{"formula": "InGaZnO4 in the amorphous phase", "case": "O atom (bonded to 1 In, 1 Ga and 2 Zn; 2.77 Å from the defect) at an O vacancy holding one H (charge +1; as H on metal; the missing O was bonded to 1 In, 1 Ga and 2 Zn; nearest metals Ga at 1.9 Å, Zn at 2.3 Å, Zn at 2.4 Å, In at 2.5 Å and Zn at 3.2 Å)", "xc": "LAK on r2SCAN geometries", "remark": "such values missed their lab check; a learned potential made the glass", "¹⁷O quadrupole coupling constant (C_Q) [MHz]": 1.55}